{"formula": "bare 2×2-reconstructed Si(111) containing adatoms and rest atoms, following chlorine adsorption to 2.6 × 10¹⁴ cm⁻²", "case": "reaction 1/2 Cl2(g) → Cl(surface), A = 1.53 nm² per surface cell", "xc": "HSE06//r2SCAN+rVV10", "remark": "r2SCAN+rVV10 missed its lab check on metals; a rebuilt layer, which a real surface needn't reach", "mean energy change of the reaction on going from zero to this coverage [eV]": -2.78, "avg. reaction energy, initial coverage 1.3 nm⁻², final coverage as stated [eV]": -2.93}